{"compound": "D024 ZrPd3", "method": "DFT-r2SCAN", "N(E_F) [per eV per atom]": 0.19}
{"compound": "Ta2Mo9", "space_group": "C2/m", "method": "DFT-r2SCAN", "N(E_F) [per eV per atom]": 0.47}